Simulation summary

crystal	symmetry	theory	remark	energy relative to the composition-weighted average of Hg4Se2STe and Zn4Se2STe in their Pm forms [meV per atom]
Zn2Hg2Se2STe	Pm	r2SCAN+D4	doubtful: it includes the strain energy of another functional's geometry	7.990
Zn3HgSe2STe	Pm	r2SCAN+D4	doubtful: it includes the strain energy of another functional's geometry	22.39